First-principles data

According to PBEsol, KC8 (space group P6/mmm, no. 191) has a magnetic moment per atom of 0.00 μB per atom.
According to r2SCAN, SrSn2 (space group P-3m1, no. 164) has a magnetic moment per atom of 0.00 μB per atom.
At the optB86b-vdW level, Ca2PbI6 (space group R-3m) shows a magnetic moment per atom of 0.00 μB per atom.
According to r2SCAN+rVV10, LiRuZnSb (space group F-43m, no. 216) has a magnetic moment per atom of 0.00 μB per atom.
At the r2SCAN+rVV10 level, Heusler Fe2TiSn shows a magnetic moment per atom of 0.00 μB per atom.
At the r2SCAN+rVV10 level, RbY2CuSe4 (space group Cmcm, no. 63) shows a magnetic moment per atom of 0.00 μB per atom.
According to r2SCAN, Hf2Ta5Pd (space group P4/mmm, no. 123) has a magnetic moment per atom of 0.00 μB per atom.
At the PBE level, CsSn(CO3)F (space group P-6m2, no. 187) shows a magnetic moment per atom of 0.00 μB per atom.